We ran r2SCAN+rVV10 with HSE06 band edges on Pm-3m RuAl(111) on R-3 NiTiO3(0001) (remark: this method failed a lab check: a barrier's change between two metals on one substrate) and found that its Schottky barrier to the conduction band is 1.76 eV and its Schottky barrier to the valence band is 2.40 eV.

When cubic Pd₃Sn(100) on an anosovite-type Ta₃N₅(001) substrate is calculated with r2SCAN+rVV10 (remark: this method failed a lab check: work of separation), the interfacial work of separation is 1.97 J/m^2.

We ran r2SCAN+rVV10 on monolayer WSe2 on In(001) and found that its energy per unit area to separate the interface into unrelaxed slabs is 0.375 J/m^2, its interlayer distance is 3.363 Å, its WF of the contact is 4.050 eV and its shift of the vacuum level caused by the 2D overlayer is 0.113 eV.

We ran DFT (r2SCAN) on the a-ZrO₂–PtV interface (remark: a learned potential made the glass) and found that its separated-electrode WF is 4.164 eV and its work per unit area to separate the interface without relaxation is 2.979 J/m^2.

We ran DFT (r2SCAN) on the Mo/β-Ga₂O₃(001) interface and found that its interface energy is 2.15 J/m^2.

We ran r2SCAN with HSE06 band edges on the Na/GaAs(110) interface (remark: this method failed a lab check: a barrier's change between two contacts on one III–V crystal; this method failed a lab check: a barrier's change between two nitrides or other such compounds on Si or Ge) and found that its Schottky barrier to the conduction band is 0.59 eV and its Schottky barrier to the valence band is 0.63 eV.

When I-42d AgInSe2(101) on R-3 ZnPdF6(01-12) is calculated with r2SCAN+rVV10 with HSE06 band edges, the valence band offset of AgInSe₂ with respect to ZnPdF₆ is 2.98 eV and the conduction band offset of AgInSe₂ with respect to ZnPdF₆ is -0.04 eV.

When the corundum-structured Al₂O₃(0001)–Os(0001) interface is calculated with r2SCAN+rVV10, the interfacial distance is 2.42 Å.

When the baddeleyite-structured ZrO₂(001)–Cu₃Au(111) interface is calculated with r2SCAN+rVV10 with HSE06 band edges, the Schottky barrier to the conduction band is 1.43 eV.

We ran r2SCAN+rVV10 on P42/mnm Ti2N(210) on F-43m AlAs(110) (remark: this method failed a lab check: work of separation) and found that its interfacial work of separation is 2.41 J/m^2.

When cubic ScPt₃(111) on a rhombohedral Sb(0001) substrate is calculated with r2SCAN+rVV10, the interfacial work of separation is 1.80 J/m^2, the minimum distance across the interface d_min is 2.53 Å and the contact potential difference Φ(ScPt₃) − Φ(Sb) is 0.58 eV.

When FeB-type TiB(210) on a B1 NdTe(100) substrate is calculated with r2SCAN+rVV10, the interfacial work of separation is 2.04 J/m^2, the minimum distance across the interface d_min is 2.69 Å and the contact potential difference Φ(TiB) − Φ(NdTe) is 1.24 eV.

When the ZrB₁₂/GaN(101̄0) interface is calculated with DFT (r2SCAN), the interface energy is 1.78 J/m^2.

When the LaGaO₃(120)–Cu(111) interface is calculated with r2SCAN+rVV10 (remark: this method failed a lab check: a work of adhesion's change between two substrates), the interfacial work of separation is 1.08 J/m^2, the work of adhesion (capped at twice the metal surface energy) is 1.08 J/m^2 and the wetting angle is 115 °.

We ran r2SCAN+rVV10 on monoclinic Sb₂AsS₂(201̄) on a tetragonal SrO₂(001) substrate and found that its interfacial work of separation is 0.40 J/m^2, its minimum distance across the interface d_min is 2.74 Å and its interfacial dipole shift is 0.44 eV.

When tetragonal HfH₂(101) on a triclinic CaGe₂O₅(100) substrate is calculated with r2SCAN+rVV10, the minimum distance across the interface d_min is 2.09 Å and the interfacial dipole shift is -1.86 eV.

We ran r2SCAN+rVV10 on Pbam Y4C5(010) on Fm-3m InTe(111) and found that its interfacial work of separation is 1.91 J/m^2, its minimum distance across the interface d_min is 2.21 Å and its contact potential difference Φ(Y₄C₅) − Φ(InTe) is -1.88 eV.

We ran hybrid DFT (HSE06) on B in place of Ge or Si at the interface of Ti5Si3(0001) on Si0.5Ge0.5(111) (1.88×10¹⁴ per cm²) (remark: another sort of site lies lower; the contact is strongly strained; the reference site may not be converged; an idealized interface; the same calculation in r2SCAN failed its lab check) and found that its E_seg (relative to bulk Si₀.₅Ge₀.₅) is -1.50 eV, its E_seg (relative to bulk Ti₅Si₃) is -2.30 eV and its E(dopant in Ti₅Si₃) − E(dopant in Si₀.₅Ge₀.₅) is 0.80 eV.

We ran hybrid DFT (HSE06) on silver contact on GaAs, Ag(110)/GaAs(110), with tellurium on the arsenic site at the interface (2.2×10¹⁴ per cm²) (remark: a lone dopant may differ; an idealized interface; the same calculation in r2SCAN failed its lab check on Si and Ge) and found that its Schottky barrier height for electrons is 0.81 eV and its Schottky barrier height for holes is 0.54 eV.

We ran r2SCAN with HSE06 band edges on TiGe2 on Ge(111) and found that its Schottky barrier to the conduction band is 0.60 eV and its Schottky barrier to the valence band is 0.05 eV.

When In0.4375Ga0.5625As0.125P0.875/Al0.75Ga0.25As0.8125P0.1875 on GaAs(001) is calculated with HSE06+SOC, the conduction band offset of Al₀.₇₅Ga₀.₂₅As₀.₈₁₂₅P₀.₁₈₇₅ with respect to In₀.₄₃₇₅Ga₀.₅₆₂₅As₀.₁₂₅P₀.₈₇₅ is 0.034 eV, the valence band offset of In₀.₄₃₇₅Ga₀.₅₆₂₅As₀.₁₂₅P₀.₈₇₅ with respect to Al₀.₇₅Ga₀.₂₅As₀.₈₁₂₅P₀.₁₈₇₅ is 0.095 eV, the theoretical energy gap of In₀.₄₃₇₅Ga₀.₅₆₂₅As₀.₁₂₅P₀.₈₇₅ is 1.812 eV and the theoretical energy gap of Al₀.₇₅Ga₀.₂₅As₀.₈₁₂₅P₀.₁₈₇₅ is 1.941 eV.

When Pbcn FeAl3Si2(001) on P-6m2 NbN(10-12) is calculated with r2SCAN+rVV10, the interfacial work of separation is 3.87 J/m^2, the minimum distance across the interface d_min is 2.11 Å and the contact potential difference Φ(FeAl₃Si₂) − Φ(NbN) is 0.71 eV.

When cubic BaF₂(110) on a rutile-type IrO₂(100) substrate is calculated with r2SCAN+rVV10 (remark: an idealized interface; this method failed its lab check), the frozen-ion inverse interfacial capacitance is 8.2 m²/F and the added EOT (electronic response only) is 2.8 Å.

When WSeS on PtSe2 is calculated with r2SCAN+rVV10 with HSE06 band edges (remark: this method failed a lab check: barrier for holes), the valence band offset of PtSe₂ with respect to WSeS is 0.052 eV.